Calculated properties

Phosphorus replacing germanium at the Shockley partial of 90° character in germanium (Fd-3m, no. 227) (Burgers vector 1/6⟨112⟩, line along ⟨110⟩, glide plane (111), core structure: glide set, with the double-period reconstruction, one defect per 16.1 Å of line) was studied in r²SCAN, where its d_NN(P), bulk, q = +1 equals 2.43 Å and its Lowdin charge of P, bulk defect in charge state +1 equals 0.07 e.
Within GGA-PBEsol, P_W at the 1/2⟨111⟩ screw dislocation in tungsten (Im-3m, no. 229) (b = 1/2⟨111⟩, ξ ∥ ⟨111⟩, defect repeated periodically every 8.2 Å along the line) is found to have a shortest interatomic distance to P in the bulk crystal of 2.71 Å and a Löwdin atomic charge on P (bulk) of -0.11 e.
P substituting for Si at the 90° Si-core basal Shockley partial in silicon carbide (P63mc, no. 186) (4H polytype, Burgers vector 1/3⟨1-100⟩, line along ⟨11-20⟩, glide plane (0001), core structure: glide set, with the double-period reconstruction, one defect per 12.3 Å of line) was studied in r²SCAN, where its d_NN(P), bulk, q = +1 equals 1.82 Å and its Lowdin charge of P, bulk defect in charge state +1 equals 1.30 e.
Within GGA-PBEsol, P_Cu at the 1/2⟨110⟩ edge dislocation in copper (Fm-3m, no. 225) (Burgers vector b = 1/2⟨110⟩, ξ = ⟨112⟩, glide on (111), linear defect density of 1 per 8.7 Å) is found to have a distance between P and its closest neighboring atom at the core of 2.35 Å, a Loewdin partial charge of the phosphorus atom at the dislocation core of -0.87 e, a lowest-energy site to core center distance of 3.7 Å and an excess Voronoi volume of the lowest-energy site, evaluated in the undecorated dislocation core of -2.4 %.